formula & symmetry & method & result \\
\hline
PdCrLa₂As₂O₂ & P-4m2 & r²SCAN & mean Bader basin volume (La) 19.7 Å³; mean Bader basin volume (Cr) 12.7 Å³; mean Bader basin volume (Pd) 19.9 Å³; mean Bader basin volume (As) 25.5 Å³; mean Bader basin volume (O) 13.4 Å³ \\
K2NaFeCl6 & Fm-3m & r2SCAN+U+rVV10 & mean electron effective mass 11.00 electron masses \\